DFT results

RbSc<sub>5</sub>Se<sub>8</sub> [C2/m] by PET-OMat-S (machine-learned potential) -> E<sub>form</sub> -1.7 eV atom⁻¹
Pr2Fe2O3Se2 [I4/mmm] by r2SCAN meta-GGA -> N(E) within ~0.2 eV of E<sub>F</sub> 0.396 states/eV per atom, spin polarization ratio near the Fermi energy -18.98 %, largest single-site spin moment (m<sub>max</sub>) 3.524 μ_B
BaMgCu [P-62m] by r2SCAN meta-GGA -> N(E) within ~0.4 eV of E<sub>F</sub> 0.674 states/eV per atom
Ta<sub>2</sub>WMo<sub>8</sub> [C2/m] by PET-OMat-S (machine-learned potential) (remark: without LO-TO splitting) -> highest optical phonon frequency at Γ 250 cm-1
Ge3Si2 [Imm2], P substituting for Si (site 2 of 4), 1 in 20 by HSE06 hybrid DFT -> ΔE<sub>sub</sub> 0.8 eV
fcc RuH, Fe substitutional on Ru, site fraction 1/16 by MACE-MPA-0 (machine-learned potential) -> ΔE<sub>sub</sub> -0.1 eV
RuAl2 [I4/mmm] by DFT-LDA -> calculated energy gap between occupied and unoccupied states 0.000 eV
FeRh<sub>4</sub>Si<sub>2</sub>(10-11) surface [R-3m], 10.4 Å slab by DFT (PBEsol) -> average distance from each atom to its closest neighbor 2.401 Å, slab thickness between the outermost nuclei 9.329 Å, minimum distance between any two atoms 2.348 Å
anti-rutile Ti<sub>2</sub>N, W substitutional on Ti, site fraction 1/16 by HSE06 hybrid DFT -> N(E) within ~0.4 eV of E<sub>F</sub> 0.342 states/eV per atom
beta-LiAlH<sub>4</sub>(0 0 1) surface, 13.0 Å slab by rev-vdW-DF2 -> electron affinity 2.4 eV
Sr₂HfIrO₆ [C2/m], neutral native strontium interstitial, 30-site supercell by HSE06 hybrid DFT -> M<sub>tot</sub> per cell 1 μ_B, largest single-site spin moment (m<sub>max</sub>) 0.461 μ_B
Sc5RhGa4 [P4/mmm], (110) surface, 9.3 Å film by DFT-LDA (remark: doubtful: it includes the strain energy of another functional's geometry) -> E<sub>surf</sub> 1.5 J/m^2
Hf<sub>2</sub>TiSe<sub>2</sub>Te<sub>4</sub>, Bi substitutional on Te (next to 3 Hf) in a sheet, site fraction 1/12 by v2-sregTM -> N(E) within ~0.4 eV of E<sub>F</sub> 0.328 states/eV per atom
SnTeS<sub>4</sub> [C2/m] by SG4 -> electron effective mass m* 0.51 m_e
Cs<sub>2</sub>PoI<sub>6</sub>(1 1 1) surface [Fm-3m], 13.5 Å slab by DFT (PBEsol) -> electron affinity 4.2 eV
MoPt<sub>4</sub>Ni<sub>3</sub> [C2/m], Au substitutional on Ni (next to 4 Mo and 8 Pt), site fraction 1/12 by r2SCAN meta-GGA (remark: doubtful) -> M<sub>tot</sub> per cell 13.7 μ_B